First-principles data

C-type Dy2O3, carbon atom occupying an oxygen lattice site | DD-RSH-CAM (remark: a further charge may be stable) | maximum stable charge state, q_max 6 e
ferroelectric NbLiO3 (space group R3c), tin atom occupying a niobium lattice site | DD-RSH-CAM (remark: the carriers may be the host's own; a charge may not be stable; a further charge may be stable; this method missed its lab check) | maximum stable charge state, q_max 3 e
ordered AlSb0.75As0.25 (space group P-43m), lead atom occupying an aluminum lattice site, ordered phase of the alloy | DD-RSH-CAM (remark: this method missed its lab check) | maximum stable charge state, q_max 1 e | q_min (lowest stable charge state) -1 e
rhombohedral TiBaO3 (space group R3m), lanthanum atom occupying a titanium lattice site | r²SCAN with HSE06 band edges (remark: this method missed its lab check) | maximum stable charge state, q_max 1 e
Ga7AlAs8 (space group F-43m), Cd on Ga's site, an ordered alloy, on the 24g site with 4 As neighbours at a mean 2.46 Å | DD-RSH-CAM (remark: this method missed its lab check) | maximum stable charge state, q_max 0.00 e | q_min (lowest stable charge state) -1 e
ordered GeSe0.75S0.25 (space group P-1), hydrogen atom occupying a sulfur lattice site, ordered phase of the alloy | r²SCAN+rVV10 with HSE06 band edges (remark: a further charge may be stable; this method missed its lab check) | maximum stable charge state, q_max 1 e | q_min (lowest stable charge state) -1 e
ordered AlSb0.125As0.875 (space group F-43m), nickel atom occupying an aluminum lattice site, ordered-alloy host, Wyckoff position 16e, coordinated by 3 As and 1 Sb (mean bond length 2.49 Å) | HSE (remark: this method missed its lab check) | maximum stable charge state, q_max 0.00 e | q_min (lowest stable charge state) -1 e
ordered In0.25Al0.75As (space group P-43m), zinc atom occupying an aluminum lattice site, ordered phase of the alloy | HSE (remark: not checked against measurements) | maximum stable charge state, q_max 0.00 e | q_min (lowest stable charge state) -1 e
α-AlF3 (space group R-3c), oxygen atom occupying a fluorine lattice site | DD-RSH-CAM (remark: the carriers may be the host's own; a charge may not be stable; this method missed its lab check) | maximum stable charge state, q_max 2 e
zircon-type ZrSiO4, boron atom occupying an oxygen lattice site | HSE (remark: a further charge may be stable) | maximum stable charge state, q_max 5 e
CuAu-ordered Ga0.5Al0.5As, niobium atom occupying an aluminum lattice site, ordered phase of the alloy | DD-RSH-CAM (remark: a charge may not be stable) | maximum stable charge state, q_max 2 e
ordered Mg0.25Zn0.75Se (space group P-43m), yttrium atom occupying a zinc lattice site, ordered phase of the alloy | HSE (remark: this method missed its lab check) | maximum stable charge state, q_max 1 e | q_min (lowest stable charge state) 0.00 e